{"formula": "amorphous SiO2 with 1.4 × 10¹⁴ free OH groups/cm²", "case": "etch step (*O)2SiF2 + H2O(g) → (*O)SiF2(OH) + *OH (H2O breaking the Si-O back bond; once the site has reacted with 1 HF), 1.45 nm² slab cell, reaction at the Si with starting bonds of 1.58 and 1.58 Å to F and 1.59 and 1.61 Å to O, of which the 1.61 Å one is cleaved", "xc": "r2SCAN+rVV10", "remark": "one patch of a glass that a learned potential made; one site of one small amorphous model; the surface is metastable, as it has a lower form", "vacuum-referenced highest occupied eigenvalue of the slab prior to the step [eV]": -8.19, "slab conduction band minimum (CBM) including surface states, relative to vacuum, before reaction [eV]": -2.19, "Δμz per cell (TS − initial surface, z pointing out of the surface) [e Å]": -0.34}
{"formula": "Ge(111) with a single hydrogen atom chemisorbed on each first-layer germanium atom", "case": "etch step (*Ge)GeF3 → *GeF + GeF2(g) (GeF2 leaving; once the site has reacted with 2 HF), 1.25 nm² surface cell", "xc": "r2SCAN+rVV10", "remark": "its k-points omit Γ, so the gap may be too wide; may include the relief of strain in an etched pit", "highest occupied orbital energy ε_HOMO of the slab relative to E_vac (post-step, any volatile product removed) [eV]": -4.88, "lowest unoccupied orbital energy ε_LUMO of the slab relative to E_vac (post-step, any volatile product removed) [eV]": -3.28}
{"formula": "bare silicon (100) surface with p(2×2) buckled dimers", "case": "reaction GaEt3 → GaEt2* + Et* (dissociative adsorption), 1.18 nm² supercell", "xc": "r2SCAN+rVV10", "remark": "its k-points omit Γ, so the gap may be too wide", "position of the slab's highest filled level on the vacuum scale prior to the reaction step [eV]": -5.34, "lowest unoccupied orbital energy of the unreacted slab on the vacuum scale [eV]": -4.90}
{"formula": "(0001) face of β-Si3N4 bearing 6.0 NH2 and 6.0 NH per 100 Å²", "case": "reaction N-H* + N-Ga(NH2)2* → (N)2Ga(NH2)* + NH3 (condensation; following N-H* + GaMe3 → N-GaMe2* + CH4 and then N-GaMe2* + NH3 → N-GaMe(NH2)* + CH4 and then N-GaMe(NH2)* + NH3 → N-Ga(NH2)2* + CH4; the grafted Ga is bonded to one N and one NH2 of the surface), 1.50 nm² supercell", "xc": "r2SCAN+rVV10", "position of the slab's highest filled level on the vacuum scale prior to the reaction step [eV]": -4.48, "lowest unoccupied orbital energy of the unreacted slab on the vacuum scale [eV]": -0.73, "highest occupied orbital energy E_HOMO of the reacted slab (vacuum level at zero, any gaseous product desorbed) [eV]": -4.55, "lowest unoccupied eigenvalue of the final-state slab (E_vac = 0, any gas-phase product removed) [eV]": -0.83}